DFT results

C7H7NO3Te (space group P-1) by DFT-LDA → calculated smallest direct gap 1.394 eV